Simulation summary

When the cesium phosphide Cs2P3 (space group Fmmm, No. 69) is calculated with r²SCAN+rVV10, the formation energy is -0.62 eV per atom. When the sodium nickel fluoride Na5Ni3F18 (space group P312, No. 149) is calculated with r²SCAN+U, the density is 3.29 g/cm³, the energy above competing phases is 66 meV/atom and the states at Fermi level is 0.43 per eV per atom. We ran r²SCAN linear response, Monte Carlo on CaVHO2 (space group I4/mcm, No. 140) and found that its Néel temperature by linear response is 474 K. We ran r2SCAN on PbLaMgOsO6 (space group R3, No. 146) and found that its magnetic moment is 0.00 μB per atom. We ran HSE06+D3 on ScSI (space group Pmmn) and found that its formation energy is -1.87 eV per atom. When Cr2S2IBr (space group Pmm2) is calculated with r²SCAN+rVV10, the volume is 23.9 Å³ per atom. We ran r2SCAN on Li2FeAgAs2 (space group P-4m2) and found that its formation energy is -0.36 eV per atom. When Hg4AsI (space group P4/nbm, No. 125) is calculated with r²SCAN+rVV10, the magnetic moment is 0.00 μB per atom. When NaCaSiO3(OH) (space group P2_1, No. 4) is calculated with r²SCAN+rVV10, the magnetic moment is 0.00 μB per atom. We ran r2SCAN on Hg5Ga2Ge2Se11 (space group P1, No. 1) and found that its formation energy is -0.36 eV per atom. When the cesium cobalt oxide Cs3Co2O5 (space group Cm, No. 8) is calculated with r²SCAN+U, the density is 4.10 g/cm³ and the energy above competing phases is 44 meV/atom. We ran HSE06+D3 on CdAsO2Br (space group P1) and found that its volume is 18.8 Å³ per atom. When ordered TlI0.25Cl0.75 (space group R3m, No. 160) is calculated with r²SCAN+rVV10, the formation energy is -1.02 eV per atom. We ran PBEsol on IrSbTe (space group P2_13, No. 198) (compare: elements) and found that its volume in PBEsol is 21.87 Å³ per atom and its formation energy in PBEsol is -0.422 eV per atom. We ran r²SCAN+rVV10 on AuPSe4 (space group P4_2/mcm, No. 132) and found that its magnetic moment is 0.00 μB per atom. When the calcium manganese phosphide CaMn2P2 (space group P-3m1, No. 164) is calculated with r2SCAN, the calculated least direct gap is 1.07 eV.